Calculated properties

Q: What does PBEsol+DMFT give for the cubic HfNbMnCo (110) surface [F4̄3m] (film thickness 4.3 Å)?
A: The highest long-lived on-site d-electron moment in the paramagnetic (PM) phase is 1.823 μ_B, the instantaneous d-shell moment (maximum over sites) is 2.608 μ_B and the mass enhancement factor is 2.388.

Q: What does PBEsol+DMFT give for rhombohedral Ti₂RhNiSb₂ [R3m]?
A: The highest long-lived on-site d-electron moment in the paramagnetic (PM) phase is 0.365 μ_B, the instantaneous d-shell moment (maximum over sites) is 1.661 μ_B and the mass enhancement factor is 1.214.

Task: estimate the PBEsol+DMFT result for tetragonal MgMo₂Si₂ [P4/mbm].
Answer: highest long-lived on-site d-electron moment in the paramagnetic (PM) phase 0.057 μ_B, instantaneous d-shell moment (maximum over sites) 1.679 μ_B and mass enhancement factor 1.092

Q: What does PBEsol+DMFT give for a Mo atom occupying a vanadium lattice site (site 1 of 2) in triclinic VSb₂Se₄ [P1̄] (on 1 of 4 sublattice sites)?
A: The highest long-lived on-site d-electron moment in the paramagnetic (PM) phase is 3.014 μ_B and the instantaneous d-shell moment (maximum over sites) is 3.145 μ_B.